Simulation summary

1. HgCdSTe [R3m], at 0.5 GPa: DFT (PBEsol) change in cell volume -0.996 %
2. CaMgSi (calcium magnesium silicide) [P4/nmm], with the lattice vectors of BaMgSi: PET-OMAD-S (machine-learned potential) K_0 19 GPa